Compound; Space group; Theory; Remark; Result; observed
Ba2SrCaV2W2O12; R-3; hybrid DFT (HSE06); -; "maximum on-site magnetic moment 2.06 μ_B; saturation magnetization 0.00 T"; -
Ni6CoMn8O23F; P1; hybrid DFT (HSE06); -; "maximum on-site magnetic moment 2.55 μ_B; saturation magnetization 0.19 T; energy gain of the FM state over the most stable alternative spin configuration -55 meV per magnetic atom"; -
CdFe2S4; I-42m; r²SCAN+rVV10; -; "maximum on-site magnetic moment 3.44 μ_B; saturation magnetization 0.00 T; energy gain of the FM state over the most stable alternative spin configuration -425 meV per magnetic atom"; -
NiMnO3; C2/m; DFT (r2SCAN); -; "maximum on-site magnetic moment 2.50 μ_B; saturation magnetization 0.25 T; modulus of the electron spin polarization P(EF) 100 %; energy gain of the FM state over the most stable alternative spin configuration -88 meV per magnetic atom"; "NiMnO3 (R-3): ordered moment = 2.2 μB (for Mn, neutron diffraction); NiMnO3 (ilmenite, R-3): saturation magnetisation = 0.126 T (298 K)"
CuIr2O5; C2/c; DFT (r2SCAN); -; "maximum on-site magnetic moment 0.58 μ_B; saturation magnetization 0.00 T; modulus of the electron spin polarization P(EF) 0.00 %; energy gain of the FM state over the most stable alternative spin configuration -13 meV per magnetic atom"; -
FeNb5O14; C2/m; DFT (r2SCAN); -; "maximum on-site magnetic moment 3.41 μ_B; saturation magnetization 0.00 T; energy gain of the FM state over the most stable alternative spin configuration -458 meV per magnetic atom"; -
VSbP; Pmma; r²SCAN+rVV10; the magnetic order is undecided; "maximum on-site magnetic moment 1.27 μ_B; saturation magnetization 0.11 T; modulus of the electron spin polarization P(EF) 21 %"; -
BiNi2TiO6; P1; r²SCAN+U+rVV10; -; "maximum on-site magnetic moment 1.71 μ_B; saturation magnetization 0.00 T; energy gain of the FM state over the most stable alternative spin configuration -29 meV per magnetic atom"; -
Ti10Mn7C2; I4/mmm; DFT (r2SCAN); the magnetic order is undecided; "maximum on-site magnetic moment 2.82 μ_B; saturation magnetization 0.00 T; modulus of the electron spin polarization P(EF) 0.00 %; energy gain of the FM state over the most stable alternative spin configuration 0.0 meV per magnetic atom"; -
Ni2TeS2; P-1; r²SCAN+rVV10; -; "maximum on-site magnetic moment 0.37 μ_B; saturation magnetization 0.03 T; modulus of the electron spin polarization P(EF) 41 %"; -
Pr6CoBr10; P-1; r²SCAN+rVV10; 4f moments left out; "maximum on-site magnetic moment 0.67 μ_B; saturation magnetization 0.00 T; energy gain of the FM state over the most stable alternative spin configuration -2 meV per magnetic atom"; -
Mn2VS4; P-1; r²SCAN+rVV10; -; "maximum on-site magnetic moment 4.15 μ_B; saturation magnetization 0.00 T; energy gain of the FM state over the most stable alternative spin configuration -76 meV per magnetic atom"; -